Formula	Symmetry	Functional	Volume-normalised absorption cross-section of a small spherical particle in water over 400–700 nm [μm²/μm³]	Volume-normalised absorption cross-section of a small spherical particle in water over 700–1350 nm [μm²/μm³]
orthorhombic FePtO4 (iron platinum oxide)	Cmmm	r2SCAN+U	8.3	12
Ti5Sn2P2	Cmce	DFT (r2SCAN)	15	5.0
cubic intermetallic ScCu6Al	Pm-3	DFT (r2SCAN)	13	3.4
cubic intermetallic ZrFe4Pd	F-43m	DFT (r2SCAN)	15	3.3
tetragonal CeMo2Si2C	P4/mmm	DFT (r2SCAN)	13	4.8
orthorhombic intermetallic Y3Ni2Zn9	Immm	DFT (r2SCAN)	22	4.4
hexagonal Ti2PtP2 (titanium platinum phosphide)	P63/mmc	DFT (r2SCAN)	17	4.7
monoclinic intermetallic HfTiNb	C2/m	DFT (r2SCAN)	15	4.4
Co2MoAl	P4/mmm	DFT (r2SCAN)	10	4.1
Sr2Ge3	Cmcm	DFT (r2SCAN)	13	10
Ca3Sn5	Cmcm	DFT (r2SCAN)	15	4.0
monoclinic Zr2PtSi2 (zirconium platinum silicide)	C2/m	DFT (r2SCAN)	13	4.9
monoclinic intermetallic ScPt5	C2/m	DFT (r2SCAN)	12	4.0
orthorhombic CuGe3P4	Pmn21	DFT (r2SCAN)	8.7	6.0
tetragonal MnPt5Si (manganese platinum silicide)	P4/mmm	DFT (r2SCAN)	12	5.2
monoclinic intermetallic Ca3Pt2Ga4	C2/m	DFT (r2SCAN)	21	6.7